Simulation summary

Task: estimate the LDA result for tungsten on the copper site in chalcopyrite copper aluminum ditelluride (1 in every 8 substituted) (remark: doubtful: it includes the strain energy of another functional's geometry).
Answer: substitution energy E_sub 5.0 eV

Task: estimate the HSE06 result for cadmium on the silver site in W₄Ag (I4/m) (1 in every 5 substituted).
Answer: substitution energy E_sub -0.4 eV

Q: What does GAM give for tantalum on the aluminum site (site 2 of 2) in D022 niobium trialuminide (1 in every 27 substituted) (remark: doubtful: it includes the strain energy of another functional's geometry)?
A: The substitution energy E_sub is 1.9 eV.

Q: What does HSE06 give for lithium on the copper site (next to 8 Al, 1 Cu and 5 Ir) in Ir₂Ni₃Cu₃Al₈ (P4mm) (1 in every 6 substituted)?
A: The substitution energy E_sub is -0.4 eV.